DFT results

1. CH$_3$CH$_2$I(ads) → CH$_2$CH$_2$I(ads) + H(ads) on Ru(0001) at a CO precoverage of 9.8 nm⁻², simulation cell of 1.02 nm² in the surface plane: rev-vdW-DF2 (remark: this method missed its lab check on clean surfaces' barriers; only an estimate, as no saddle converged; further bonds break past the saddle) E$_{TS}$ − E$_{IS}$, with the adsorbed reactant as initial state 1.12 eV
2. amorphous mixed oxide of indium, gallium and zinc in the atomic proportions 3:1:2, In atom (bonded to 6 O; 3.58 Å from the defect) at an O vacancy with one H 2.3 Å away (charge -1; as H on metal; the missing O was bonded to 3 In and 1 Ga; the metals nearest to the vacant site are Ga at 1.8 Å, In at 2.1 Å, In at 2.3 Å, In at 2.7 Å and Zn at 3.0 Å): r2SCAN (remark: not checked against measurements; a learned potential made the glass; the structure isn't a minimum in HSE06; it may ionize in a larger cell; metals trap two of the electrons, and in HSE06 such forms are almost never as stable as charge +1; without the cell's charged background, about 0.2 eV higher per unit of positive charge; with the core hole its sign may differ) ΔE$_B$(In 1s, initial state) with respect to the pristine-film In average 0.05 eV, In 1s binding energy shift in the initial-state approximation, relative to the same atom without the defect -0.02 eV